Computed values

compound, space group, case, method, result
Ge1 Nb1 Ni1, Pnma, -, GGA-PBEsol, density of states N(E) averaged over approximately EF ± 0.4 eV 0.618 states/eV per atom
C4 Nb1 Si1 Ti2, P3m1, -, GGA-PBEsol, minimum optical phonon frequency ω_min at the Γ point (imaginary modes negative) 88.05 cm⁻¹
Bi1 Te1 U1(001), P4/nmm, slab thickness = 8.9 Å, GGA-PBEsol, work function φ 4.1 eV
ordered ScSe₀.₈S₀.₂, Immm, -, PET-MAD-S 1.6 (machine-learned potential), minimum optical phonon frequency ω_min at the Γ point (imaginary modes negative) 70.51 cm⁻¹